formula & system & functional & remark & segregation energy from substitutional solution in bulk ruthenium (negative when the solute is bound) [eV] \\
\hline
Ti at the Σ13 (31-40)[0001] symmetric tilt grain boundary in hcp Ru & replacing Ru at the most compressed boundary site, coverage of one solute atom per 0.83 nm² & r2SCAN meta-GGA & this method missed its lab check & -0.33 \\